DFT results

We ran r²SCAN + spin-orbit coupling on monoclinic Ta4PdCo2Se12 in C2/m, No. 12 (structure optimized with r2SCAN, axes chosen so that c > a > b) (remark: without dispersion, so weakly bound layers or chains may lie too far apart; its Fermi surface is small, so slight doping could change this greatly) and found that its average Fermi velocity is 4.63 ×10⁵ m/s.
We ran PBEsol on tetragonal Cd2Cu9Ca in P4/mbm, No. 127 (structure optimized with r2SCAN) and found that its average Fermi velocity is 7.08 ×10⁵ m/s.